Crystal & Symmetry & System & Functional & Acceptor level of interstitial hydrogen above the valence-band maximum [eV] & Depth of the deepest CTL from the closest band edge [eV] \\
\hline
Na2SnSe2 & Pnma & interstitial H & r²SCAN+rVV10, against HSE06's band edges & 0.75 & 0.75 \\